Calculated properties

Calculations on a neutral N interstitial in Au3In [Pm-3m] (32-atom cell, Au-rich) with r2SCAN (remark: doubtful) yield a formation energy of 2.63 eV.

Calculations on neutral antisite Y on the Sn sublattice (YSn) (9-fold site) in tetragonal La2Y4Sn3O2 [I4/mmm, No. 139] (33-atom supercell, elemental reference states) with PBEsol yield a formation energy of 3.58 eV.

Calculations on a neutral Sn vacancy (VSn) in trigonal ZrSn2O6 [P-31m, No. 162] (27-atom supercell, elemental reference states) with HSE06 (remark: doubtful: it includes the strain energy of another functional's geometry) yield a formation energy of 12.64 eV.

Calculations on a neutral H interstitial in La2Ir4Sn3Ge [P-4m2] (30-atom cell, from the pure elements) with SevenNet-l3i5 (machine-learned potential) yield a formation energy of -0.27 eV.

With TM, we obtain for a neutral Hf-on-Nb antisite in HfNbAu [P4/nmm] (24-atom cell, from the pure elements) (remark: doubtful: it includes the strain energy of another functional's geometry) a formation energy of 0.19 eV.

Calculations on a neutral Zr vacancy (VZr) (14-fold site) in triclinic MgZr6N [P-1, No. 2] (24-atom supercell, elemental reference states) with PET-OMat-S (machine-learned potential) yield a formation energy of 2.56 eV.

With PBEsol, we obtain for a neutral As interstitial in Sr2As [I4/mmm] (30-atom cell, As-rich) (remark: doubtful) a formation energy of -0.82 eV.

Calculations on a neutral S vacancy (VS) (site 5 of 5) in monoclinic Cd5ZnS5Te [Cm, No. 8] (36-atom supercell, elemental reference states) with BEEF-vdW (remark: doubtful: it includes the strain energy of another functional's geometry) yield a formation energy of 2.33 eV.

Calculations on a neutral Cs vacancy (VCs) in orthorhombic CsAgF3 [Cmmm, No. 65] (30-atom supercell, elemental reference states) with rVV10 (remark: doubtful: it includes the strain energy of another functional's geometry) yield a formation energy of 5.50 eV.

With r2SCAN, we obtain for neutral antisite Ca on the Au sublattice (CaAu) (next to 10 Au and 2 Ca) in cubic CaAu7 [Fm-3m, No. 225] (supercell size: 32 atoms, chemical potential limit: Ca-rich) a formation energy of -1.44 eV.

With SevenNet-0 (machine-learned potential), we obtain for a neutral Sc-on-Hf antisite in ScHfPtPd [F-43m] (32-atom cell, from the pure elements) a formation energy of -0.68 eV.

Calculations on a neutral N interstitial defect (N_i) in trigonal LaAl2Si2 [P-3m1, No. 164] (45-atom supercell, elemental reference states) with r2SCAN yield a formation energy of -0.91 eV.